DFT results

| Crystal | Symmetry | Theory | Result |
|---|---|---|---|
| palladium rhodium selenide Pd₂RhSe₆ | P3̄1m | r2SCAN | formation energy -0.4 eV/atom |
| NaLu2NbO6 | P21 | HSE06 | calculated least direct gap 5.58 eV; density 7.51 g/cm³ |